{"formula": "rhombohedral InGaS2", "sg": "#160", "xc": "HSE06@PBE", "theoretical band gap [eV]": 1.64}
{"formula": "tetragonal Sr2HfSnO6", "sg": "#87", "xc": "HSE06@PBE", "theoretical band gap [eV]": 5.97}
{"formula": "cubic TiHfO4", "sg": "#216", "xc": "r²SCAN+rVV10", "theoretical band gap [eV]": 4.59, "experimental value": "TiHfO4 (orthorhombic, Pbcn): optical gap = 3.42 eV (film, as deposited, indirect allowed transition, XPS Hf:Ti 0.48:0.52, optical absorption)"}
{"formula": "cubic ZrCoBi", "sg": "#216", "xc": "PBEsol", "theoretical band gap [eV]": 1.00}
{"formula": "rhombohedral Co2Al3", "sg": "#166", "xc": "LAK", "theoretical band gap [eV]": 0.00}
{"formula": "tetragonal Cs2Pb2Cl3I3", "sg": "#115", "xc": "PBEsol", "theoretical band gap [eV]": 1.46}
{"formula": "hexagonal InBNAs", "sg": "#187", "case": "at 0.5 gigapascals", "xc": "r²SCAN+D4", "theoretical band gap [eV]": 0.00}
{"formula": "w-BN", "sg": "P63mc", "case": "+3% uniaxial strain along [0001]", "xc": "non-SCC DFTB (tight binding)", "theoretical band gap [eV]": 7.33, "experimental value": "unstrained BN (hexagonal, P63/mmc): band gap = 6.0 eV (direct)"}